Calculated properties

With TASK on r2SCAN+rVV10 geometries, we obtain for 2H-MoSe2 (P63/mmc) with a substitutional N_Se density of 5.0×10²⁰ cm⁻³ (1.56% of the Se sublattice) (layered bulk crystal, periodic neutral dopants, pristine r2SCAN+rVV10 cell, no SOC) (remark: not checked against measurements; its carriers are neither clearly free nor bound) a magnetic moment per dopant atom of 0.82 μB, a μ(N) of 0.15 μB and a magnetic moment on the nearest neighbors of N of 0.03 μB. Calculations on β-Ga2O3 (C2/m) with Ce on 8.33% of the Ga sites (3.2×10²¹ cm⁻³) (periodic array of neutral dopants, site beside 6 O, at the undoped r2SCAN lattice, no spin-orbit coupling) with LAK on r2SCAN geometries (remark: not checked against measurements; dopant states pin the Fermi level, so the carrier count is an estimate) yield a magnetic moment per dopant atom of 0.91 μB, a μ(Ce) of 0.91 μB and a magnetic moment on the nearest neighbors of Ce of -0.04 μB. With r2SCAN, we obtain for SnO2 (space group P42/mnm) with 2.08% of the Sn atoms replaced by Mo (5.7×10²⁰ cm⁻³) (periodic dopants in the neutral charge state, lattice vectors of the r2SCAN-relaxed undoped host, spin-orbit effects omitted) (remark: not checked against measurements; dopant states pin the Fermi level, so the carrier count is an estimate) a magnetic moment per dopant atom of 1.92 μB, a μ(Mo) of 1.61 μB and a magnetic moment on the nearest neighbors of Mo of 0.01 μB. Calculations on 4H-SiC (P63mc) with Sb on 6.25% of the C sites (3.0×10²¹ cm⁻³) (periodic array of neutral dopants, site beside 4 Si (hexagonal), at the undoped r2SCAN lattice, site symmetry 3m, no spin-orbit coupling) with LAK on r2SCAN geometries (remark: not checked against measurements; another form is close in energy, and other methods may prefer it) yield a magnetic moment per dopant atom of 0.66 μB, a μ(Sb) of 0.08 μB and a magnetic moment on the nearest neighbors of Sb of 0.10 μB. With HSE06 on r2SCAN geometries, we obtain for heavily N-doped Si3Ge (P-4m2) with 2.08% substitution on the Si sublattice (7.5×10²⁰ cm⁻³) (ordered alloy, periodic array of neutral dopants, site beside 4 Si, at the undoped r2SCAN lattice, site symmetry m, no spin-orbit coupling) (remark: not checked against measurements) a magnetic moment per dopant atom of 1 μB, a μ(N) of 0.05 μB and a magnetic moment on the nearest neighbors of N of 0.23 μB. With LAK on r2SCAN geometries, we obtain for 4H-SiC (P63mc) with a substitutional B concentration of 1.0×10²¹/cm³ (2.08% of C lattice sites) (neutral dopant in a periodic supercell, quasi-cubic site with 4 Si neighbors, undoped r2SCAN lattice parameters, 3m site symmetry, without SOC) (remark: not checked against measurements; another form is close in energy, and other methods may prefer it) a magnetic moment per dopant atom of 0.26 μB, a μ(B) of 0.04 μB and a magnetic moment on the nearest neighbors of B of 0.02 μB. With r2SCAN, we obtain for β-Ga2O3:Ta (C2/m) with [Ta] = 3.2×10²¹ cm⁻³ (8.33% of the Ga sites) (ordered neutral dopants, site CN = 6 (O neighbors), undoped-host lattice (r2SCAN), w/o SOC) (remark: not checked against measurements; dopant states pin the Fermi level, so the carrier count is an estimate) a magnetic moment per dopant atom of 1.24 μB, a μ(Ta) of 0.89 μB and a magnetic moment on the nearest neighbors of Ta of 0.01 μB. Calculations on 2H-MoTe2 (P63/mmc) containing 1.6×10²¹ cm⁻³ substitutional Ta_Mo defects (12.5% of Mo sites) (bulk layered crystal, periodic array of neutral dopants, at the undoped r2SCAN+rVV10 lattice, site symmetry -6m2) with r2SCAN+rVV10 (remark: not checked against measurements; the moment in the relaxation may come from a coarse k-mesh) yield a magnetic moment per dopant atom of 0.24 μB. With HSE06 on r2SCAN geometries, we obtain for heavily germanium-doped GaN (P63mc, 6.25% of the nitrogen replaced, 2.7×10²¹ dopant atoms/cm³) (periodic dopants in the neutral charge state, lattice vectors of the r2SCAN-relaxed undoped host, spin-orbit effects omitted) (remark: not checked against measurements) a magnetic moment per dopant atom of 0.78 μB, a μ(Ge) of 0.24 μB and a magnetic moment on the nearest neighbors of Ge of 0.14 μB. With LAK on r2SCAN geometries, we obtain for ZnO (P63mc) with Nb on 2.08% of the Zn sites (8.8×10²⁰ cm⁻³) (periodic array of neutral dopants, at the undoped r2SCAN lattice, site symmetry m, no spin-orbit coupling) (remark: not checked against measurements; another form is close in energy, and other methods may prefer it) a magnetic moment per dopant atom of 1.21 μB, a μ(Nb) of 0.91 μB and a magnetic moment on the nearest neighbors of Nb of 0.06 μB. Calculations on SnO2 (P42/mnm) with Nb on 4.17% of the Sn sites (1.1×10²¹ cm⁻³) (periodic array of neutral dopants, at the undoped r2SCAN lattice, no spin-orbit coupling) with TASK on r2SCAN geometries (remark: not checked against measurements; dopant states pin the Fermi level, so the carrier count is an estimate) yield a magnetic moment per dopant atom of 0.91 μB, a μ(Nb) of 0.73 μB and a magnetic moment on the nearest neighbors of Nb of -0.13 μB. With LAK on r2SCAN geometries, we obtain for β-Ga2O3 (C2/m) with Mo on 4.17% of the Ga sites (1.6×10²¹ cm⁻³) (periodic array of neutral dopants, site beside 6 O, at the undoped r2SCAN lattice, no spin-orbit coupling) (remark: not checked against measurements) a magnetic moment per dopant atom of 3 μB, a μ(Mo) of 2.54 μB and a magnetic moment on the nearest neighbors of Mo of 0.14 μB. With r2SCAN on r2SCAN+rVV10 geometries, we obtain for 2H-MoSe2 (P63/mmc) containing 2.0×10²¹ cm⁻³ substitutional Cl_Se defects (6.25% of Se sites) (layered bulk crystal, periodic neutral dopants, pristine r2SCAN+rVV10 cell, no SOC) (remark: not checked against measurements) a magnetic moment per dopant atom of 0.90 μB, a μ(Cl) of 0.04 μB and a magnetic moment on the nearest neighbors of Cl of 0.97 μB. With HSE06 on r2SCAN geometries, we obtain for crystalline InGaZnO4 (R3m) at a substitutional W doping level of 1.4×10²¹/cm³ (Ga-site fraction 11.1%) (periodically doped crystal, Ga and Zn segregated by layer, neutral dopants in a C_s configuration, cell held at the pristine r2SCAN size and shape, no spin-orbit interaction) (remark: not checked against measurements; another form is close in energy, and other methods may prefer it) a magnetic moment per dopant atom of 2.01 μB, a μ(W) of 1.55 μB and a magnetic moment on the nearest neighbors of W of 0.14 μB. Calculations on crystalline InGaZnO4 (R3m) at a substitutional Ti doping level of 3.1×10²¹/cm³ (Zn-site fraction 25%) (crystal with separate Ga and Zn layers, neutral dopants in a periodic supercell, undoped r2SCAN lattice parameters, without SOC) with LAK on r2SCAN geometries (remark: not checked against measurements; dopant states pin the Fermi level, so the carrier count is an estimate) yield a magnetic moment per dopant atom of 1.11 μB, a μ(Ti) of 0.95 μB and a magnetic moment on the nearest neighbors of Ti of -0.03 μB. With r2SCAN, we obtain for heavily N-doped Si3Ge (P-4m2) with 6.25% substitution on the Ge sublattice (7.5×10²⁰ cm⁻³) (ordered alloy, periodic array of neutral dopants, at the undoped r2SCAN lattice, site symmetry m, no spin-orbit coupling) (remark: not checked against measurements; another form is close in energy, and other methods may prefer it) a magnetic moment per dopant atom of 1 μB, a μ(N) of 0.05 μB and a magnetic moment on the nearest neighbors of N of 0.23 μB. Calculations on 4H-SiC (P63mc) with a substitutional Ga concentration of 3.0×10²¹/cm³ (6.25% of C lattice sites) (neutral dopant in a periodic supercell, hexagonal site with 4 Si neighbors, undoped r2SCAN lattice parameters, 3m site symmetry, without SOC) with r2SCAN (remark: not checked against measurements; another form is close in energy, and other methods may prefer it) yield a magnetic moment per dopant atom of 0.34 μB, a μ(Ga) of 0.10 μB and a magnetic moment on the nearest neighbors of Ga of 0.07 μB. Calculations on Al-doped 3C-SiC (F-43m, 7.6×10²⁰ cm⁻³, 1.56% of C sites substituted) (periodic dopants in the neutral charge state, lattice vectors of the r2SCAN-relaxed undoped host, spin-orbit effects omitted) with r2SCAN (remark: not checked against measurements) yield a magnetic moment per dopant atom of 1 μB, a μ(Al) of 0.14 μB and a magnetic moment on the nearest neighbors of Al of 0.19 μB. With LAK on r2SCAN geometries, we obtain for hexagonal SiC (4H, P6₃mc) containing 7.6×10²⁰ B atoms/cm³ in place of 1.56% of the C atoms (neutral dopant in a periodic supercell, quasi-cubic site with 4 Si neighbors, undoped r2SCAN lattice parameters, 3m site symmetry, without SOC) (remark: not checked against measurements; another form is close in energy, and other methods may prefer it; its carriers are neither clearly free nor bound) a magnetic moment per dopant atom of 0.41 μB, a μ(B) of 0.06 μB and a magnetic moment on the nearest neighbors of B of 0.04 μB. Calculations on β-Ga2O3:Ta (C2/m) with [Ta] = 1.6×10²¹ cm⁻³ (4.17% of the Ga sites) (ordered neutral dopants, site CN = 6 (O neighbors), undoped-host lattice (r2SCAN), w/o SOC) with TASK on r2SCAN geometries (remark: not checked against measurements; dopant states pin the Fermi level, so the carrier count is an estimate) yield a magnetic moment per dopant atom of 1.2 μB, a μ(Ta) of 0.92 μB and a magnetic moment on the nearest neighbors of Ta of -0.08 μB. With LAK on r2SCAN geometries, we obtain for 4H-SiC (P63mc) with a substitutional In concentration of 3.0×10²¹/cm³ (6.25% of C lattice sites) (neutral dopant in a periodic supercell, hexagonal site with 4 Si neighbors, undoped r2SCAN lattice parameters, 3m site symmetry, without SOC) (remark: not checked against measurements; another form is close in energy, and other methods may prefer it) a magnetic moment per dopant atom of 0.20 μB, a μ(In) of 0.05 μB and a magnetic moment on the nearest neighbors of In of 0.03 μB. With TASK on r2SCAN+rVV10 geometries, we obtain for 2H-MoSe2 (P63/mmc) with a substitutional Re_Mo density of 5.0×10²⁰ cm⁻³ (3.12% of the Mo sublattice) (layered bulk crystal, periodic neutral dopants, pristine r2SCAN+rVV10 cell, no SOC) (remark: not checked against measurements; its carriers are neither clearly free nor bound) a magnetic moment per dopant atom of 0.61 μB, a μ(Re) of 0.24 μB and a magnetic moment on the nearest neighbors of Re of -0.01 μB. With TASK on r2SCAN geometries, we obtain for SnO2:W (P42/mnm, 6.25% of the Sn sublattice, [W] = 1.7×10²¹ cm⁻³) (periodic dopants in the neutral charge state, lattice vectors of the r2SCAN-relaxed undoped host, spin-orbit effects omitted) (remark: not checked against measurements; dopant states pin the Fermi level, so the carrier count is an estimate) a magnetic moment per dopant atom of 1.76 μB, a μ(W) of 1.46 μB and a magnetic moment on the nearest neighbors of W of -0.15 μB. Calculations on GaN (space group P63mc) with 2.08% Si occupancy of the N sites (9.2×10²⁰ Si atoms per cm³) (periodic dopants in the neutral charge state, lattice vectors of the r2SCAN-relaxed undoped host, spin-orbit effects omitted) with LAK on r2SCAN geometries (remark: not checked against measurements) yield a magnetic moment per dopant atom of 1 μB, a μ(Si) of 0.18 μB and a magnetic moment on the nearest neighbors of Si of 0.16 μB. With HSE06 on r2SCAN geometries, we obtain for 3C-SiC (F-43m) with Al on 6.25% of the C sites (3.0×10²¹ cm⁻³) (periodic array of neutral dopants, at the undoped r2SCAN lattice, no spin-orbit coupling) (remark: not checked against measurements) a magnetic moment per dopant atom of 0.97 μB, a μ(Al) of 0.14 μB and a magnetic moment on the nearest neighbors of Al of 0.19 μB. With TASK on r2SCAN geometries, we obtain for InGaZnO4 (R3m) with Ti on 25% of the In sites (3.1×10²¹ cm⁻³) (crystal with Ga and Zn in separate layers, periodic array of neutral dopants, at the undoped r2SCAN lattice, no spin-orbit coupling) (remark: not checked against measurements; dopant states pin the Fermi level, so the carrier count is an estimate) a magnetic moment per dopant atom of 0.95 μB, a μ(Ti) of 0.89 μB and a magnetic moment on the nearest neighbors of Ti of -0.10 μB. Calculations on InGaZnO4 (R3m) with Nb on 25% of the Ga sites (3.1×10²¹ cm⁻³) (crystal with Ga and Zn in separate layers, periodic array of neutral dopants, at the undoped r2SCAN lattice, site symmetry m, no spin-orbit coupling) with TASK on r2SCAN geometries (remark: not checked against measurements; another form is close in energy, and other methods may prefer it; its carriers are neither clearly free nor bound) yield a magnetic moment per dopant atom of 1.55 μB, a μ(Nb) of 1.06 μB and a magnetic moment on the nearest neighbors of Nb of -0.03 μB. With LAK on r2SCAN geometries, we obtain for tantalum-doped β-Ga2O3 (C2/m) at a doping level of 9.5×10²⁰ cm⁻³ (2.5% of the gallium sites) (ordered neutral dopants, site CN = 6 (O neighbors), undoped-host lattice (r2SCAN), w/o SOC) (remark: not checked against measurements) a magnetic moment per dopant atom of 0.99 μB, a μ(Ta) of 0.72 μB and a magnetic moment on the nearest neighbors of Ta of 0.01 μB. With r2SCAN, we obtain for crystalline InGaZnO4 (R3m) at a substitutional W doping level of 1.4×10²¹/cm³ (In-site fraction 11.1%) (crystal with Ga and Zn in separate layers, periodic array of neutral dopants, at the undoped r2SCAN lattice, site symmetry m) (remark: not checked against measurements) a magnetic moment per dopant atom of 2.5 μB, a mean lattice strain Δa/a on cell relaxation of 0.022 %, a lattice strain parallel to c on releasing the cell constraint of -0.114 %, a basal-plane strain upon cell relaxation of 0.091 %, a ratio of linear lattice strain to dopant concentration, ε/N of 0.16 Å^3 and a computed ΔE_g from dopant-induced strain only of 0.001 eV. With HSE06 on r2SCAN geometries, we obtain for 4H-SiC (P63mc) with a substitutional In concentration of 1.3×10²¹/cm³ (2.78% of Si lattice sites) (neutral dopant in a periodic supercell, hexagonal site with 4 C neighbors, undoped r2SCAN lattice parameters, 3m site symmetry, without SOC) (remark: not checked against measurements; another form is close in energy, and other methods may prefer it; its carriers are neither clearly free nor bound) a magnetic moment per dopant atom of 1 μB, a μ(In) of 0.08 μB and a magnetic moment on the nearest neighbors of In of 0.34 μB. With LAK on r2SCAN geometries, we obtain for cubic In2O3 (Ia-3) doped with 1.9×10²¹ cm⁻³ Nb (6.25% of the In sites) (neutral dopant in a periodic supercell, site coordinated by 6 O, undoped r2SCAN lattice parameters, site symmetry 2, without SOC) (remark: not checked against measurements; another form is close in energy, and other methods may prefer it) a magnetic moment per dopant atom of 0.99 μB, a μ(Nb) of 0.74 μB and a magnetic moment on the nearest neighbors of Nb of -0.01 μB. Calculations on SnO2 (space group P42/mnm) with 2.08% of the Sn atoms replaced by W (5.7×10²⁰ cm⁻³) (periodic dopants in the neutral charge state, lattice vectors of the r2SCAN-relaxed undoped host, spin-orbit effects omitted) with LAK on r2SCAN geometries (remark: not checked against measurements) yield a magnetic moment per dopant atom of 1 μB, a μ(W) of 0.80 μB and a magnetic moment on the nearest neighbors of W of -0.05 μB.